the gas-phase dissociative ionization e⁻ + BH3(CO) → BH3⁺ + CO + 2 e⁻ was studied in PBE0-D3(BJ)//ωB97X-D3(BJ) (remark: not checked against measurements), where its thermodynamic threshold energy at 0 K equals 13.17 eV. Within r2SCAN + transition-state theory with r2SCAN vibrations, Al4Ca (#139) (0.2 at.% excess Ca) (remark: this method missed its lab check on diffusion in compounds; a lower path may exist) is found to have an activation energy for net-transport (non-tracer) diffusion of Ca in the basal plane at 300 °C of 1.46 eV, a log10[D_Ca (cm² s⁻¹)] for net mass transport, not tracer diffusion, at 100 °C, ⊥ c of -23.7, a log10[D_Ca (cm² s⁻¹)] for net mass transport, not tracer diffusion, at 300 °C, ⊥ c of -16.8, a log10[D_Ca (cm² s⁻¹)] for net mass transport, not tracer diffusion, at 400 °C, ⊥ c of -14.8, a pre-exponential factor of the net-transport (non-tracer) diffusion coefficient of Ca in the basal plane of 0.0001 cm²/s and a ΔV* for Ca diffusion ⊥ c (net transport, not tracer) of 0.68 atomic volumes. Within LDA, w-Al0.75Sc0.25N:Gd with Gd at 2.08% of cation sites (stress-free, one quasi-random Al35Sc12GdN48 cell) is found to have a static k value perpendicular to the c-axis at fixed strain of 9.61 and an ε∥(0) for E ∥ c at fixed strain of 12.83. Within harmonic transition-state theory on RPBE//rev-vdW-DF2, the reaction CH3C(CH2)C(CH3)CH3* → dmbd* + H* on Al-terminated RuAl(100) (dmbd: 2,3-dimethylbutadiene) is found to have a lg(k_fwd/s⁻¹) at 200 °C of 0.6, a lg(k_fwd/s⁻¹) at 300 °C of 2.7, a lg(k_fwd/s⁻¹) at 400 °C of 4.2 and a lg(k_rev/s⁻¹) at 300 °C, site-normalised, unit coverages of 1.2. the gas-phase ion-pair formation e⁻ + Ag(MeCp) → Ag⁺ + MeCp⁻ + e⁻ was studied in B2GP-PLYP-D3(BJ)//ωB97X-D3(BJ) (remark: not checked against measurements), where its thermodynamic threshold energy at 0 K equals 7.43 eV. Within PBEsol, rutile TiO2 with 1 Ti replaced by Sc and 1 O by F in a supercell of 16 formula units (lowest arrangement found, stress-free, space group Cm, the ideal rutile cell's axes a ≤ b, single domain at 0 K and fixed strain) (remark: the same calculation in r2SCAN+rVV10 missed its lab check; a very soft mode makes the permittivity uncertain along one axis; functionals disagree on how polar it is; the cell is polar, so this may be a frozen ferroelectric's response; undoped rutile TiO2 comes out much too soft) is found to have a lowest principal static dielectric constant of 318, a principal static dielectric constant ε2 (ε1 ≤ ε2 ≤ ε3) of 600 and a static dielectric constant κ along the highest-permittivity principal axis of 980. The band of the rock of CH3 bonded to Si (mixed with the antisymmetric Si-C stretch of CH3 bonded to Si; the 3rd highest in wavenumber of 3 such; 3 modes per cell) at the reacting site after the step O-H* + SiMe3(NMe2) → O-SiMe3* + HNMe2 on hydroxylated (-111) surface of monoclinic HfO2 with 2.3 terminal OH/nm² and 2.3 bridging OH/nm² (1.3 nm² cell) was studied in r2SCAN+rVV10 (remark: the product may have lower forms), where its share of the assigned vibration in the band equals 69 %. Within PBEsol on HSE06+D3(BJ) geometries, the mean line of the regular Se atoms inside the monolayer WSe2 in a stack of monolayer WSe2 capped with amorphous HfO2 (remark: one small model of the interface) is found to have a std. dev. over atoms of the initial-state Se 3d BE shift of 0.10 eV. single Mo vacancy in a freestanding 2H-MoTe2 monolayer was studied in dielectric-dependent range-separated hybrid r2SCAN (remark: a charge is only barely stable), where its maximum stable charge state equals 1 e and its lowest thermodynamically stable charge state equals -2 e. the aqueous cleavage of the Si-F bond of Si(OSiH3)(OH)2-F (a cluster model of fluorinated SiO2) by water (helped by HF) (3 further explicit waters, etchant at 1 mol/L, an alternative to the lowest path found, associative path) was studied in DLPNO-CCSD(T)/CBS//B3LYP-D4 plus ωB97M-V/SMD solvation (remark: this method missed its lab check), where its Gibbs free energy of activation ΔG‡ at 25 °C for the greatest climb from the reactants or any previously reached minimum equals 96.2 kJ mol⁻¹. An In atom (neighbours O at 2.08, 2.12, 2.15, 2.16 and 2.24 Å; nearest metal Zn at 3.17 Å; 2.75 Å from the defect) at interstitial H (charge 0; as H on metal; nearest metals Zn at 1.8 Å, In at 2.3 Å, In at 2.8 Å, Zn at 3.0 Å and Ga at 3.1 Å) in amorphous In-Ga-Zn oxide (In:Ga:Zn = 3:1:2) was studied in LAK on r2SCAN geometries (remark: a learned potential made the glass; the structure isn't a minimum in HSE06; the isotropic part lacks core polarization; this form is never the stable one in HSE06), where its ¹¹⁵In isotropic hyperfine coupling constant equals -73.6 MHz, its principal ¹¹⁵In hyperfine coupling constant of least magnitude equals -71.6 MHz, its ¹¹⁵In hyperfine interaction along the principal axis of second-strongest coupling equals -72.4 MHz and its ¹¹⁵In HFCC (largest-magnitude principal component) equals -76.8 MHz. A neutral As atom on Si's site in H-covered Si(001)-2×1 (2.36 nm² cell) was studied in RPBE//r2SCAN+rVV10 (remark: r2SCAN+rVV10 missed its lab check), where its energy of the atom in the outermost layer relative to the ninth layer equals 0.41 eV, its E(layer 2) − E(layer 9) equals 0.01 eV, its E_seg(9→3), inter-row site, negative = favourable equals 0.10 eV, its third-layer segregation energy under a dimer row, referenced to the ninth layer, negative if favourable equals 0.02 eV, its E(layer 4, between dimer rows) − E(layer 9) equals 0.07 eV and its E(layer 4, under a dimer row) − E(layer 9) equals 0.01 eV.